formula, case, functional, remark, smallest bond length between O of the adsorbate and Rh of the surface [angstrom], O–O bond length in the adsorbate [angstrom], r(O–H) within the adsorbate [angstrom]
OOH(ads) on Cl-precovered Rh(111) with an Cl areal density of 6.0 × 10^14 cm⁻², lateral cell area: 1.01 nm², rev-vdW-DF2, an adsorbed state may be short-lived, 2.07, 1.49, 1.00